Simulation summary

ordered AlP$_{0.5}$As$_{0.5}$ (space group #11) was studied in PET-OMAD-S (machine-learned potential), where its Θ$_D$ (elastic) equals 394.7 K.
CaLaMg$_4$As$_4$ (space group #12) was studied in GGA-PBEsol, where its mean atomic volume equals 23.3 A^3/atom.